Computed values

According to rev-vdW-DF2, the band of the rock of CH3 bonded to O (6 modes per cell) at the reacting site before the step O-Hf(OMe)3* + H2S → O-Hf(OMe)2(SH)* + MeOH (earlier: Hf(OMe)4 monomer binds at O-H and loses OMe as MeOH) on α-cristobalite SiO2(101) with 4.9 single silanols per nm² (1.6 nm² cell) (remark: not checked against measurements) has an infrared intensity (per cell, field normal to the surface) of 5.0 km/mol.